Simulation summary

We ran DFT-PBEsol on CsMnCl3 (Pm-3m) and found that its largest local spin magnetic moment μ_spin is 4.336 Bohr magnetons.